Computed values

SG4 run on cubic ordered Mo3As0.75P0.25 (Fm-3) finished: density of states within about 0.4 eV of the Fermi level = 0.626 states/eV per atom
r2SCAN-L run on hexagonal CaInSn (P63/mmc), at a pressure of 0.5 GPa (remark: doubtful) finished: density of states within about 0.2 eV of the Fermi level = 0.335 states/eV per atom
DFT (PBEsol) run on ZrNb6C2N5 (Imm2) finished: energy of formation = -1.1 eV/atom
r2SCAN+rVV10 run on SnAs4Se7 (P-3m1), +1.2% uniaxial strain along [11-20] finished: mean transverse strain = -0.386 %
hybrid DFT (HSE06) run on W2AuAl (I4/mmm) finished: density of states within about 0.2 eV of the Fermi level = 0.361 states/eV per atom, mean Fermi velocity = 6.743 10⁵ m/s
DFT (PBEsol) run on orthorhombic FeNi2Pd6 (Fmmm), +2.4% (001) biaxial strain finished: density of states within about 0.2 eV of the Fermi level = 0.934 states/eV per atom, spin polarisation near the Fermi level = -53.46 %, largest spin moment on one atom = 3.167 μB, energy relative to the unstrained cell = 10.29 meV/atom, mean in-plane stress, positive in tension = 4.855 GPa
rMS-RPBEl run on rhombohedral CGa2Hf2 (R-3m) finished: volume = 17 Å³/atom
HSE06@PBE run on SnGeS3, sheet finished: calculated smallest direct gap = 2.857 eV